Simulation summary

crystal & space group & theory & result \\
\hline
CsAgOsCl6 & C2 & r2SCAN+rVV10 & number of 3p electrons per chlorine atom in filled states 5.4; VBM-referenced center of mass of the occupied Cl 3p partial DOS -3.45 eV \\
NiAlAm3S7 & P63 & r²SCAN & number of 3p electrons per sulfur atom in filled states 4.6; VBM-referenced center of mass of the occupied S 3p partial DOS -2.80 eV \\
orthorhombic UNa$_{2}$TeO$_{7}$ & Ama2, orthorhombic & r²SCAN & number of 6d electrons per uranium atom in filled states 1.7; VBM-referenced center of mass of the occupied U 6d partial DOS -3.45 eV; number of 5f electrons per uranium atom in filled states 2.5; VBM-referenced center of mass of the occupied U 5f partial DOS -1.91 eV; number of 5s electrons per tellurium atom in filled states 0.7; VBM-referenced center of mass of the occupied Te 5s partial DOS -9.38 eV \\
tetragonal Y$_{4}$La$_{2}$Sb$_{3}$N$_{2}$ & I4/mmm, tetragonal & r2SCAN+rVV10 & number of 5d electrons per lanthanum atom in filled states 2.0; centroid of the occupied La 5d PDOS (E$_{F}$ = 0) -2.58 eV; number of 4f electrons per lanthanum atom in filled states 0.2; centroid of the occupied La 4f PDOS (E$_{F}$ = 0) -2.30 eV; number of 4d electrons per yttrium atom in filled states 1.8; centroid of the occupied Y 4d PDOS (E$_{F}$ = 0) -2.91 eV \\
Rh$_{2}$UO$_{6}$ & P4$_{2}$/mnm, #136 & r²SCAN & number of 2p electrons per oxygen atom in filled states 4.6; VBM-referenced center of mass of the occupied O 2p partial DOS -4.53 eV \\
monoclinic InBiNa$_{4}$O$_{6}$ & C2, monoclinic & r²SCAN & number of 5p electrons per indium atom in filled states 0.7; VBM-referenced center of mass of the occupied In 5p partial DOS -2.30 eV; number of 2p electrons per oxygen atom in filled states 5.1; VBM-referenced center of mass of the occupied O 2p partial DOS -1.27 eV \\
tetragonal WGaCoO$_{6}$ & P4$_{2}$nm, tetragonal & r2SCAN+U & number of 3d electrons per cobalt atom in filled states 7.1; VBM-referenced center of mass of the occupied Co 3d partial DOS -2.28 eV; number of 4s electrons per gallium atom in filled states 0.5; VBM-referenced center of mass of the occupied Ga 4s partial DOS -6.51 eV; number of 4p electrons per gallium atom in filled states 0.7; VBM-referenced center of mass of the occupied Ga 4p partial DOS -4.66 eV \\
orthorhombic SnCu$_{5}$Pd$_{6}$ & Cmmm, orthorhombic & r²SCAN & number of 5p electrons per tin atom in filled states 2.7; centroid of the occupied Sn 5p PDOS (E$_{F}$ = 0) -4.52 eV \\
hexagonal Lu$_{3}$KF$_{10}$ & P6$_{3}$mc, hexagonal & r²SCAN & number of 2p electrons per fluorine atom in filled states 5.6; VBM-referenced center of mass of the occupied F 2p partial DOS -2.10 eV \\
tetragonal HfBaSeS$_{2}$ & P4/mmm, tetragonal & r2SCAN+rVV10 & number of 5p electrons per barium atom in filled states 6.0; VBM-referenced center of mass of the occupied Ba 5p partial DOS -13.06 eV; number of 5d electrons per hafnium atom in filled states 2.8; number of 4p electrons per selenium atom in filled states 4.9; VBM-referenced center of mass of the occupied Se 4p partial DOS -2.38 eV; number of 3p electrons per sulfur atom in filled states 4.9 \\
tetragonal PtRu$_{2}$Y$_{3}$ & P4/mmm, tetragonal & r²SCAN & number of 4d electrons per yttrium atom in filled states 2.0; centroid of the occupied Y 4d PDOS (E$_{F}$ = 0) -2.09 eV; number of 4d electrons per ruthenium atom in filled states 7.5; centroid of the occupied Ru 4d PDOS (E$_{F}$ = 0) -1.49 eV; number of 5d electrons per platinum atom in filled states 9.0; centroid of the occupied Pt 5d PDOS (E$_{F}$ = 0) -3.32 eV \\
cubic CuRhY$_{2}$ & Fm$\bar{3}$m, cubic & r²SCAN & number of 4d electrons per yttrium atom in filled states 2.1; centroid of the occupied Y 4d PDOS (E$_{F}$ = 0) -2.25 eV; number of 4d electrons per rhodium atom in filled states 8.4; centroid of the occupied Rh 4d PDOS (E$_{F}$ = 0) -2.41 eV; number of 3d electrons per copper atom in filled states 9.7; centroid of the occupied Cu 3d PDOS (E$_{F}$ = 0) -3.22 eV \\
monoclinic Cu$_{2}$Ra$_{4}$O$_{4}$IBr & P2/m, monoclinic & r2SCAN+rVV10 & number of 4p electrons per bromine atom in filled states 5.8; VBM-referenced center of mass of the occupied Br 4p partial DOS -3.16 eV \\
orthorhombic InAuPdNi & Pmmm, orthorhombic & r²SCAN & number of 5s electrons per indium atom in filled states 1.3; centroid of the occupied In 5s PDOS (E$_{F}$ = 0) -6.19 eV; number of 5p electrons per indium atom in filled states 2.2; centroid of the occupied In 5p PDOS (E$_{F}$ = 0) -4.18 eV \\
hexagonal AlY$_{6}$Sb$_{2}$ & P$\bar{6}$2m, hexagonal & r2SCAN+rVV10 & number of 5p electrons per antimony atom in filled states 3.9; centroid of the occupied Sb 5p PDOS (E$_{F}$ = 0) -3.31 eV \\
tetragonal Ru$_{3}$Sc$_{5}$ & P4/mmm, tetragonal & r²SCAN & number of 3d electrons per scandium atom in filled states 1.8; centroid of the occupied Sc 3d PDOS (E$_{F}$ = 0) -1.81 eV; number of 4d electrons per ruthenium atom in filled states 7.5; centroid of the occupied Ru 4d PDOS (E$_{F}$ = 0) -2.10 eV \\